When the Hᵢ-Li_Ga associate in beta-gallia (charge 0, spin 1/2, on the Ga site with 4 O at a mean 1.84 Å, about C1 symmetry, nucleus: Ga with 6 O at 1.92 to 2.08 Å, 2.0 Å from the atom with the most spin) is calculated with HSE06 hybrid DFT (remark: the isotropic part lacks core polarization), the smallest-magnitude principal value of the ⁶⁹Ga hyperfine tensor is -56.1 MHz, the intermediate-magnitude principal value of the ⁶⁹Ga hyperfine tensor is -56.8 MHz and the principal value of A(⁶⁹Ga) with the greatest magnitude is -57.6 MHz.
We ran TASK on r2SCAN geometries on P-4m2 GaAlAs₂ doped with 1.4×10²¹ cm⁻³ Si (12.5% of the Ga sites) (ordered alloy, neutral dopants in a periodic supercell, undoped r2SCAN lattice parameters, without SOC) (remark: not checked against measurements) and found that its doping-induced energy shift of the bottom level of the split CB edge manifold is -0.305 eV, its fraction of conduction-band-edge spectral weight in the lowest of the split levels is 47 %, its ΔE of the second-lowest split CBM level (doped minus undoped) is -0.122 eV and its spectral weight (split conduction band edge, 2nd-lowest level) is 48 %.